r2SCAN+U gives monoclinic ZrVO₄ (space group C2/m, #12) an elastic constant (C11) of 262 GPa, an elastic constant (C12) of 100 GPa, an elastic constant (C13) of 111 GPa, an elastic constant (C22) of 239 GPa, an elastic constant (C23) of 67.1 GPa and an elastic constant (C33) of 294 GPa.
r²SCAN gives monoclinic Rh₅CuIn₆ (space group P2/m, #10) an elastic constant (C11) of 243 GPa, an elastic constant (C12) of 133 GPa, an elastic constant (C13) of 91.9 GPa, an elastic constant (C22) of 215 GPa, an elastic constant (C23) of 127 GPa and an elastic constant (C33) of 246 GPa.
r2SCAN+rVV10 predicts that triclinic C₈H₆Br₄ (space group P-1, #2) has an elastic constant (C11) of 21.6 GPa, an elastic constant (C12) of 4.1 GPa, an elastic constant (C13) of 8.0 GPa, an elastic constant (C22) of 24.7 GPa, an elastic constant (C23) of 6.4 GPa and an elastic constant (C33) of 20.1 GPa.
r2SCAN+U predicts that triclinic LaCrRuO₆ (space group P-1, #2) has an elastic constant (C11) of 252 GPa, an elastic constant (C12) of 139 GPa, an elastic constant (C13) of 105 GPa, an elastic constant (C22) of 255 GPa, an elastic constant (C23) of 106 GPa and an elastic constant (C33) of 178 GPa.
r2SCAN+rVV10 predicts that tetragonal Tm₃Sb (space group P4₂/n, #86) has an elastic constant (C16) of -0.8 GPa.
r2SCAN+rVV10 gives La2SiO4I2 (space group P-1) an elastic constant (C11) of 78.3 GPa, an elastic constant (C12) of 52.9 GPa, an elastic constant (C13) of 10.9 GPa, an elastic constant (C22) of 69.8 GPa, an elastic constant (C23) of 13.4 GPa and an elastic constant (C33) of 26.0 GPa.
r2SCAN+rVV10 gives triclinic Rb₃Pr₃P₄S₁₆ (space group P-1, #2) an elastic constant (C24) of 4.9 GPa, an elastic constant (C25) of -1.0 GPa, an elastic constant (C26) of 0.6 GPa, an elastic constant (C34) of 4.7 GPa, an elastic constant (C35) of 2.4 GPa and an elastic constant (C36) of 0.3 GPa.
r²SCAN gives monoclinic Zr₃ZnAl₃ (space group C2/m, #12) an elastic constant (C46) of -0.9 GPa.
r2SCAN+rVV10 gives C6H10CuN8O6 (space group P-1) an elastic constant (C24) of -8.7 GPa, an elastic constant (C25) of 3.0 GPa, an elastic constant (C26) of 8.3 GPa, an elastic constant (C34) of -18.9 GPa, an elastic constant (C35) of 13.0 GPa and an elastic constant (C36) of 6.1 GPa.
r2SCAN+rVV10 gives triclinic C₆H₆KNaO₇ (space group P-1, #2) an elastic constant (C24) of 8.8 GPa, an elastic constant (C25) of 6.8 GPa, an elastic constant (C26) of 9.3 GPa, an elastic constant (C34) of 10.9 GPa, an elastic constant (C35) of 6.9 GPa and an elastic constant (C36) of 9.5 GPa.
r²SCAN gives hexagonal Zr₆SiBi₂ (space group P-62m, #189) an elastic constant (C11) of 188 GPa, an elastic constant (C12) of 89.9 GPa, an elastic constant (C13) of 68.5 GPa, an elastic constant (C33) of 181 GPa and an elastic constant (C44) of 65.6 GPa.
r²SCAN predicts that ZrPt2Zn2 (space group P21/m) has an elastic constant (C11) of 254 GPa, an elastic constant (C12) of 137 GPa, an elastic constant (C13) of 136 GPa, an elastic constant (C22) of 248 GPa, an elastic constant (C23) of 111 GPa and an elastic constant (C33) of 263 GPa.
r2SCAN+rVV10 gives C20H28Cd3N2O20 (space group P-1) an elastic constant (C44) of 22.4 GPa, an elastic constant (C55) of 15.2 GPa, an elastic constant (C66) of 17.5 GPa, an elastic constant (C14) of 4.1 GPa, an elastic constant (C15) of -7.3 GPa and an elastic constant (C16) of -11.4 GPa.
r²SCAN predicts that trigonal Ba₃BiSn₂O₉ (space group P-3m1, #164) has an elastic constant (C11) of 256 GPa, an elastic constant (C12) of 83.9 GPa, an elastic constant (C13) of 89.0 GPa, an elastic constant (C33) of 251 GPa, an elastic constant (C44) of 91.7 GPa and an elastic constant (C14) of -7.7 GPa.
r²SCAN gives Zn2InCr3S8 (space group R-3m) an elastic constant (C11) of 153 GPa, an elastic constant (C12) of 58.3 GPa, an elastic constant (C13) of 54.8 GPa, an elastic constant (C33) of 162 GPa, an elastic constant (C44) of 37.7 GPa and an elastic constant (C14) of 9.2 GPa.
r²SCAN predicts that monoclinic Sc₆As₃SeS₂ (space group C2/m, #12) has an elastic constant (C11) of 203 GPa, an elastic constant (C12) of 36.1 GPa, an elastic constant (C13) of 38.1 GPa, an elastic constant (C22) of 174 GPa, an elastic constant (C23) of 71.2 GPa and an elastic constant (C33) of 169 GPa.